DFT results

monoclinic Ga2S3 (space group Cc, No. 9) by DFT-r2SCAN → mean Bader charge (Ga) 1.31 e, mean Bader charge (S) -0.87 e